Calculated properties

- interstitial C near the interface of nitrided SiO2 on the polar faces of 4H-SiC, 5.5 Å into the amorphous SiO2 from interface 1, the Si face, (0001), of 4H-SiC against nitrided SiO2, bonded to 1 O + 1 Si at charge +2, bonded to 1 O + 2 Si at charge -1: r2SCAN meta-GGA (remark: one site in one model; includes a wider rearrangement of the stack; the same calculation in HSE06 missed its lab check) +2/0 CTL referenced to the 4H-SiC VBM 0.08 eV